According to r2SCAN, Si substituting for In at the I1 intrinsic stacking fault on (0001) in InN (space group P63mc, #186) (charge state +1) (remark: not checked against measurements) has a dopant segregation energy at the site closest to the fault plane, taken from the side of the polar fault with the lower dopant energy, negative values meaning segregation is favored of 0.033 eV and a dopant segregation energy at the most favorable site near the fault, taken from the side of the polar fault with the lower dopant energy, negative values meaning segregation is favored of 0.002 eV. According to PBEsol on r2SCAN geometries, S on C's site at the coherent twin boundary on (111) in SiC (space group F-43m) (a rotation twin, charge 0) (remark: not checked against measurements; the reference site may not be converged; the charge may not stay on the guest) has a ΔE_seg (site adjacent to the fault plane, nearest position, negative = segregation favored) of 0.418 eV and a segregation energy at the lowest-energy site near the fault (negative = bound) of 0.163 eV.